Calculated properties

compound  system  method  remark  height above the sheet's mid-plane [Å]
single Cr atom on free-standing monolayer 1H-MoS2 with one S of the top layer substituted by O  at the site where it settles coming from above  r2SCAN+rVV10  this method missed its lab check  2.81
single Ti atom on suspended single-layer 1H-NbS2 with one V_S in the top face  adsorption site on approach from below  rev-vdW-DF2  the same calculation in r2SCAN+rVV10 missed its lab check  -2.32